Calculated properties

Task: estimate the Boltzmann transport at a constant relaxation time (r²SCAN's bands fitted to HSE06's, with spin-orbit coupling) result for TiO₂ (space group R3̄, rhombohedral) (temperature: 600, bands: hse06, doping: 21).
Answer: S (p-type, 10²¹ cm⁻³, 600 K, constant τ) 227 μV K⁻¹, inertial (conductivity) effective mass at 10²¹ holes/cm³ and 600 K 4.31 mₑ, Nv*K* (p = 10²¹ cm⁻³, T = 600 K) 1.7, (S²σ)_max for hole doping (CRTA, τ = 10 fs, T = 600 K) 33.8 μW/(cm K²), peak thermoelectric power factor (PF) for holes along the most favourable axis at 600 K with a constant relaxation time of 10 fs 73.1 μW/(cm K²) and p-type PF_best/PF_worst at 600 K and the optimal doping for the best axis 5.1

Task: estimate the Boltzmann transport at a constant relaxation time (r²SCAN's bands fitted to HSE06's, with spin-orbit coupling) result for dimorphite (As4S3) (space group Pnma) (temperature: 600, bands: hse06, doping: 21).
Answer: S (p-type, 10²¹ cm⁻³, 600 K, constant τ) 207 μV K⁻¹, inertial (conductivity) effective mass at 10²¹ holes/cm³ and 600 K 5.06 mₑ, Nv*K* (p = 10²¹ cm⁻³, T = 600 K) 1.0, (S²σ)_max for hole doping (CRTA, τ = 10 fs, T = 600 K) 24.0 μW/(cm K²), peak thermoelectric power factor (PF) for holes along the most favourable axis at 600 K with a constant relaxation time of 10 fs 43.8 μW/(cm K²) and p-type PF_best/PF_worst at 600 K and the optimal doping for the best axis 11.8

Q: What does Boltzmann transport at a constant relaxation time (r²SCAN's bands fitted to HSE06's, with spin-orbit coupling) give for CaTe₂ (space group Pa3̄, cubic) (temperature: 600, bands: hse06, doping: 21)?
A: The S (p-type, 10²¹ cm⁻³, 600 K, constant τ) is 170 μV K⁻¹, the inertial (conductivity) effective mass at 10²¹ holes/cm³ and 600 K is 5.08 mₑ, the Nv*K* (p = 10²¹ cm⁻³, T = 600 K) is 0.6, the (S²σ)_max for hole doping (CRTA, τ = 10 fs, T = 600 K) is 16.6 μW/(cm K²), the peak thermoelectric power factor (PF) for holes along the most favourable axis at 600 K with a constant relaxation time of 10 fs is 16.6 μW/(cm K²) and the p-type PF_best/PF_worst at 600 K and the optimal doping for the best axis is 1.0.

Task: estimate the Boltzmann transport at a constant relaxation time (r²SCAN's bands fitted to HSE06's, with spin-orbit coupling) result for PdP₂ (space group Pa3̄, cubic) (temperature: 600, bands: hse06, doping: 21).
Answer: S (p-type, 10²¹ cm⁻³, 600 K, constant τ) 70 μV K⁻¹, inertial (conductivity) effective mass at 10²¹ holes/cm³ and 600 K 0.25 mₑ, Nv*K* (p = 10²¹ cm⁻³, T = 600 K) 10.6, (S²σ)_max for hole doping (CRTA, τ = 10 fs, T = 600 K) 69.9 μW/(cm K²), peak thermoelectric power factor (PF) for holes along the most favourable axis at 600 K with a constant relaxation time of 10 fs 69.9 μW/(cm K²) and p-type PF_best/PF_worst at 600 K and the optimal doping for the best axis 1.0